First-principles data

1. AlPo (P63/mmc): HSE06 calculated min. direct gap 1.13 eV, calculated band gap with SOC 0.73 eV, calculated Eg^dir (with SOC) 0.74 eV
2. rhombohedral Al2 B2 O7 V1 (R32): HSE06 calculated min. direct gap 3.63 eV
3. triclinic C5H18N2O21Se6V3 (P1): HSE06 calculated min. direct gap 3.88 eV
4. triclinic C20H17ClN2O4 (P1): r2SCAN+rVV10 calculated min. direct gap 3.48 eV
5. TlAgFe2I8 (C2/m): r2SCAN+U+rVV10 calculated min. direct gap 1.03 eV, calculated band gap with SOC 0.93 eV
6. MnAl2TiO6 (R3): HSE06 calculated min. direct gap 3.49 eV
7. orthorhombic Se3 Sn1 Ti1 (Pnma): r2SCAN+rVV10 calculated min. direct gap 0.27 eV, calculated band gap with SOC 0.20 eV
8. orthorhombic Br6 Cs2 K1 Ti1 (Immm): HSE06 calculated min. direct gap 2.52 eV
9. rhombohedral Cs2 F12 Ga3 Na1 (R-3m): HSE06 calculated min. direct gap 8.10 eV, calculated band gap with SOC 8.02 eV
10. hexagonal K3 Lu1 O7 Si2 (P63/mmc): r2SCAN calculated min. direct gap 4.19 eV
11. Yb2Ru2O7 (Fd-3m): HSE06 calculated min. direct gap 2.04 eV
12. triclinic Na1 O8 Ti4 (P-1): r2SCAN+U calculated min. direct gap 0.45 eV
13. tetragonal Ag1 Al1 Si1 Te4 (I-4): HSE06 calculated min. direct gap 2.43 eV, calculated band gap with SOC 1.52 eV, calculated Eg^dir (with SOC) 2.19 eV
14. CsCoIO6 (P312): HSE06 calculated min. direct gap 3.12 eV, calculated band gap with SOC 3.10 eV
15. tetragonal O4 Pd1 V1 (I41md): HSE06 calculated min. direct gap 1.78 eV
16. orthorhombic Ac4 Li1 O8 Rh1 (Cmmm): r2SCAN calculated min. direct gap 0.53 eV, calculated band gap with SOC 0.51 eV
17. monoclinic F4 Mn1 Sn1 (C2): HSE06 calculated min. direct gap 4.61 eV, calculated band gap with SOC 4.53 eV
18. monoclinic Pu1 Rb3 Te6 U2 (C2/m): HSE06 calculated min. direct gap 1.41 eV
19. monoclinic Ca1 O9 Zr4 (C2/m): HSE06 calculated min. direct gap 3.46 eV, calculated band gap with SOC 3.46 eV
20. Li2GeBr4 (Fdd2): HSE06 calculated min. direct gap 3.65 eV, calculated band gap with SOC 3.17 eV
21. monoclinic Cr1 Ni1 O5 P1 (C2/c): HSE06 calculated min. direct gap 4.02 eV
22. NaHgAsO4 (Cmcm): r2SCAN calculated min. direct gap 2.24 eV, calculated band gap with SOC 1.88 eV
23. tetragonal Ca1 H1 Na2 Sb1 (P4/mmm): HSE06 calculated min. direct gap 2.13 eV, calculated band gap with SOC 0.98 eV, calculated Eg^dir (with SOC) 1.93 eV
24. Ca4Al6O13 (I-43m): GW (G₀W₀@r2SCAN) calculated min. direct gap 6.75 eV, quasiparticle renormalization factor Z at the VBM 0.77, QP renormalization factor Z_CBM 0.87